Calculated properties

Compound, Symmetry, System, Functional, Remark, Principal component of A(⁹³Nb) with the smallest absolute value [MHz], Intermediate-magnitude ⁹³Nb A-tensor eigenvalue [MHz], Principal component of A(⁹³Nb) with the largest absolute value [MHz], "A_iso,core(⁹³Nb) [MHz]"
C, Fd-3m, "substitutional Nb dopant (Nb_C), charge 0, spin 1/2, about D2d symmetry, nucleus: Nb with 12 C at 1.89 to 2.59 Å, part of the defect and with the most spin", HSE06, "transition-metal guests' couplings missed their lab check; much of the isotropic part may be the PAW potential's error; the PAW potential put a test molecule's isotropic part far off; the orbital term is left out, and may be large", -23.5, -23.5, -259, -35.9